## hydroxylated β-Ga2O3(010), with 5.8 terminal OH and 5.8 bridging OH per nm², O atom (in CHO2; bonded to C, and to Ga of the surface; accepting an H bond from O) of reacted HCOOH (split into CHO2 (on Ga) and H (on O)), coverage 0.73 per nm²
r2SCAN+rVV10 results
remark: other products may be lower
length of the O–C bond: 1.28 Å
r(O_ads–Ga_surf): 2.03 Å
H-bond distance as acceptor, measured to the H on the donor O: 1.83 Å
Δz above the uppermost heavy atom of the adsorbate-free surface: -0.4 Å

## OH-terminated m-HfO<sub>2</sub>(-111) (terminal OH: 2.3 nm⁻², bridging OH: 2.3 nm⁻²), O atom (bonded to C and Hf, and to Hf of the surface; one of 2 alike) of intact adsorbed Hf(OtBu)4, coverage 0.57 per nm²
r2SCAN+rVV10 results
length of the O–C bond: 1.47 Å
length of the O–Hf bond: 2.14 Å
r(O_ads–Hf_surf): 2.27 Å
Δz above the uppermost heavy atom of the adsorbate-free surface: 0.6 Å

## α-cristobalite SiO2(101) with 2.4 OSiMe3 and 2.4 OH per nm², O atom (in a molecule with no bond to the surface; bonded to C; accepting an H bond from O) of intact adsorbed tBuCOOH, coverage 0.61 per nm²
r2SCAN+rVV10 results
remark: one of several forms of this termination; at best metastable, as a reacted form is lower
length of the O–C bond: 1.22 Å
H-bond distance as acceptor, measured to the H on the donor O: 1.92 Å
Δz above the uppermost heavy atom of the adsorbate-free surface: -1.1 Å

## bare Cu2O(111), O atom (in C2F3O2; bonded to C, and to Cu of the surface) of reacted CF3COOH (split into C2F3O2 (on Cu) and H (on O)), coverage 0.81 per nm²
r2SCAN+rVV10 results
remark: another termination may be more stable; the surface is metastable, as it has a lower form; includes a rearrangement of the slab; other products may be lower
length of the O–C bond: 1.26 Å
r(O_ads–Cu_surf): 1.84 Å
Δz above the uppermost heavy atom of the adsorbate-free surface: 1.2 Å